First-principles data

[AM05] La4GeP2Se (space group P2/m, no. 10): electronic DOS in a window of about ±0.4 eV centered on the Fermi energy = 0.339 states/eV per atom